First-principles data

## CuP2O6 [C2/c], at 300 K
r²SCAN results
four-phonon percentage of the total scattering rate of heat-carrying phonons: 26
coherences' conductivity κ_C as a percentage of total lattice thermal conductivity: 31

## rhombohedral graphite (C) [R-3m], at 300 K
r²SCAN+rVV10 results
four-phonon percentage of the total scattering rate of heat-carrying phonons: 5

## MgCN2 [R-3m], for T = 600 K
r²SCAN results
four-phonon percentage of the total scattering rate of heat-carrying phonons: 26

## ZnNiP4O12 [C2/c], for T = 300 K
r²SCAN+U results
four-phonon percentage of the total scattering rate of heat-carrying phonons: 12
coherences' conductivity κ_C as a percentage of total lattice thermal conductivity: 17

## Ca4LuO(BO3)3 [Cm], at 300 K
r²SCAN results
four-phonon percentage of the total scattering rate of heat-carrying phonons: 22
coherences' conductivity κ_C as a percentage of total lattice thermal conductivity: 26

## Sr3Co(CN)3 [P63/m], for T = 300 K
r²SCAN results
four-phonon percentage of the total scattering rate of heat-carrying phonons: 13
coherences' conductivity κ_C as a percentage of total lattice thermal conductivity: 8

## Li2CN2 [I4/mmm], for T = 300 K
r²SCAN results
four-phonon percentage of the total scattering rate of heat-carrying phonons: 12
coherences' conductivity κ_C as a percentage of total lattice thermal conductivity: 1

## Na2CaP4O12 [P4/nbm], for T = 300 K
r²SCAN results
four-phonon percentage of the total scattering rate of heat-carrying phonons: 20

## SbB3O6 [C2], for T = 600 K
r²SCAN results
four-phonon percentage of the total scattering rate of heat-carrying phonons: 11
coherences' conductivity κ_C as a percentage of total lattice thermal conductivity: 13

## PdSO3 [P21/m], for T = 600 K
r²SCAN+rVV10 results
four-phonon percentage of the total scattering rate of heat-carrying phonons: 29
coherences' conductivity κ_C as a percentage of total lattice thermal conductivity: 8

## LiLa(CO3)2 [C2/c], for T = 600 K
r²SCAN results
four-phonon percentage of the total scattering rate of heat-carrying phonons: 12
coherences' conductivity κ_C as a percentage of total lattice thermal conductivity: 27

## LiPbP3O9 [P-1], for T = 300 K
r²SCAN results
four-phonon percentage of the total scattering rate of heat-carrying phonons: 10
coherences' conductivity κ_C as a percentage of total lattice thermal conductivity: 27

## EuB2O4 [Pbcn], at 300 K
r²SCAN results
four-phonon percentage of the total scattering rate of heat-carrying phonons: 12
coherences' conductivity κ_C as a percentage of total lattice thermal conductivity: 4

## γ-BaP2O6, for T = 600 K
r²SCAN results
four-phonon percentage of the total scattering rate of heat-carrying phonons: 17
coherences' conductivity κ_C as a percentage of total lattice thermal conductivity: 41

## Ag3Sn2Si3P6 [I-43m], for T = 300 K
r²SCAN results
four-phonon percentage of the total scattering rate of heat-carrying phonons: 11
coherences' conductivity κ_C as a percentage of total lattice thermal conductivity: 16

## Ca2VO3(AsO4) [Cm], for T = 300 K
r²SCAN results
four-phonon percentage of the total scattering rate of heat-carrying phonons: 10
coherences' conductivity κ_C as a percentage of total lattice thermal conductivity: 10

## La(SO4)Cl [P21/c], for T = 300 K
r²SCAN results
four-phonon percentage of the total scattering rate of heat-carrying phonons: 14
coherences' conductivity κ_C as a percentage of total lattice thermal conductivity: 32

## SrMgCr(PO4)2 [P-1], for T = 300 K
r²SCAN+U results
four-phonon percentage of the total scattering rate of heat-carrying phonons: 14
coherences' conductivity κ_C as a percentage of total lattice thermal conductivity: 19

## Gd(SO4)Cl [P21/c], for T = 300 K
r²SCAN results
four-phonon percentage of the total scattering rate of heat-carrying phonons: 8
coherences' conductivity κ_C as a percentage of total lattice thermal conductivity: 29